Calculated properties

LiMn3O6 [Cm], (201) slab by r²SCAN (remark: may be polar) => surface energy 0.90 J/m2
Mg2Ge3O8 [P4332], (100) slab by r²SCAN => surface energy 1.20 J/m2
LiVF3 [R3c], (01-12) slab by r2SCAN+U (remark: may be polar) => surface energy 0.78 J/m2
Sc3SeS2 [Immm], (010) surface by GGA-PBEsol => surface energy 0.52 J/m2
Zn2BeO3 [Cmc21], (110) slab by r2SCAN+rVV10 => surface energy 1.48 J/m2
alpha-Fe6Ga5, (111) slab by r²SCAN => surface energy 1.64 J/m2
GaAsO4 [C2221], (011) slab by r²SCAN => surface energy 0.79 J/m2
VFe4Co [P3m1], (02-21) surface by r²SCAN => surface energy 2.81 J/m2
Al2CTe [I-42d], (102) slab by r2SCAN+rVV10 => surface energy 1.26 J/m2
AgMg2GaS4 [I-42m], (211) slab by r²SCAN => surface energy 0.72 J/m2
Na5YO4 [Pbca], (111) slab by r²SCAN => surface energy 0.60 J/m2
Mn2Al [I4/mmm], (001) slab by r²SCAN => surface energy 1.93 J/m2